When AuMgBi (P3m1, No. 156) is calculated with r²SCAN (remark: without LO-TO splitting), the highest-frequency Γ mode without LO–TO splitting is 214 1/cm. When YMn2Ga2C (P4/mmm) (-3% uniaxial strain along [100]) is calculated with PBEsol, the total magnetic moment per atom is 0.29 μ_B/atom. When ordered W$_{0.5}$Mo$_{0.5}$Al (Pm, No. 6) is calculated with r²SCAN, the calculated electronic band gap is 0.00 eV. We ran GAM on IrPdCuAl (F$\bar{4}$3m, No. 216) and found that its lowest zone-center optical phonon frequency (negative if imaginary) is 167.4 1/cm. We ran r²SCAN on FrKF$_2$ (R$\bar{3}$m, No. 166) (ε$_{biax}$ = -1.2% in the (0001) plane) and found that its elastic strain energy is 0.995 meV atom⁻¹ and its average in-plane normal stress (+ tensile, − compressive) is -0.556 GPa. We ran LDA on Cd5SSeTe3 (R3m) (+1.6% uniaxial strain along [0001], other dimensions held) and found that its elastic strain energy is 1.907 meV atom⁻¹ and its σ$_{uniaxial}$ (tensile > 0) is 1.246 GPa. We ran PBEsol on Nb$_2$SnSe$_6$ (P$\bar{3}$m1, No. 164) and found that its density of states N(E) averaged over approximately E$_F$ ± 0.2 eV is 0.510 states/eV per atom. We ran PET-OMat-S (machine-learned potential) on Sc$_3$Si (P6$_3$/mmc, No. 194) and found that its enthalpy of formation is -0.40 eV atom⁻¹.